low-density non-crystalline InGaZnO₄ (mass density 4.75 g/cm³), 96 O atoms, non-defective cell, melt-quench realization 3 by DFT-r2SCAN (remark: not checked against measurements; a learned potential made the glass) -> O 1s XPS binding energy shift from the all-O average (initial-state approximation, mean of the 11 sites bonded to 2 Ga and 1 Zn) 0.10 eV, O 1s XPS binding energy shift from the all-O average (initial-state approximation, mean of the 4 sites bonded to 1 Ga and 2 Zn) -0.30 eV, O 1s XPS binding energy shift from the all-O average (initial-state approximation, mean of the 3 sites bonded to 1 Ga and 3 Zn) 0.27 eV, O 1s XPS binding energy shift from the all-O average (initial-state approximation, mean of the 9 sites bonded to 2 In and 1 Ga) -0.02 eV, avg. O 1s ΔBE vs. overall mean (initial state, 5 sites bonded to 2 In + 1 Ga + 1 Zn) 0.29 eV, O 1s XPS binding energy shift from the all-O average (initial-state approximation, mean of the 7 sites bonded to 2 In and 1 Zn) -0.23 eV